Computed values

[r2SCANh] Zn5Sn4Ta2O18 (space group R-3): volume = 11.3 Å3/atom
[r²SCAN] tetragonal HfLa2N3 (space group P4/nmm, #129): volume = 17.3 Å3/atom
[r²SCAN] Ta2Co3Rh3 (space group Im-3m): volume = 13.4 Å3/atom
[r²SCAN] tetragonal Sr4As2O (space group I4/mmm, #139): volume = 27.5 Å3/atom
[PBEsol] tetragonal PtTa2C2 (space group I4/mmm, #139): volume = 12.1 Å3/atom
[r2SCAN+U] orthorhombic W2Mg3O10 (space group Pbcn, #60): volume = 11.2 Å3/atom
[HSE06] pyrochlore V2Y2O7: volume = 11.2 Å3/atom
[r2SCAN+rVV10] tetragonal Ag2Mg4Ba3 (space group I4/mcm, #140): volume = 33.7 Å3/atom